Calculated properties

| Compound | Symmetry | Method | Nearest-neighbour bond length d(Nb–O) [Å] | Nearest-neighbour bond length d(Ti–O) [Å] | Nearest-neighbour bond length d(Cs–O) [Å] |
|---|---|---|---|---|---|
| Cs2TiNb6O18 | P-3m1, trigonal | r2SCAN meta-GGA | 1.84 | 1.95 | 3.30 |